Calculated properties

OH-terminated α-cristobalite SiO2(101) bearing 4.9 single Si–OH groups per square nanometer, Si atom (in Cl4HOSi2; bonded to O, Cl and Si, and to O of the surface) of the adsorbed product of the step O-Si(SiCl3)Cl2* + H2O → O-Si(SiCl3)Cl(OH)* + HCl (earlier: Si2Cl6 binds at O-H and loses Cl as HCl; SiCl3 = trichlorosilyl), coverage 0.61 per nm² | HSE06 ΔSCF on r²SCAN+rVV10 geometries (remark: not checked against measurements; the product may have lower forms) | chemical shift ΔE_b of the silicon 2p3/2 binding energy relative to silicon bonded to 3 chlorine atoms and to silicon in Si2Cl6 vapour: -0.87 eV